c-Si, Nb(Si) defect, charge -1, spin 1, about Td symmetry, nucleus: Si with 3 Si at 2.34 Å and 1 Nb at 2.50 Å, 2.5 Å from the atom with the most spin, mean of 4 alike
functional: PBEsol on HSE06 geometries
remark: the isotropic part lacks core polarization
isotropic ²⁹Si hyperfine coupling a: 21.3 MHz
axial ²⁹Si hyperfine coupling b (A∥ = a + 2b): 0.49 MHz

GeSi3 [P-4m2], interstitial Cr, an ordered alloy
functional: DFT-HSE06
remark: a lower state may be missing; this method missed its lab check
highest stable charge: 1 e
lowest stable charge: 0.00 e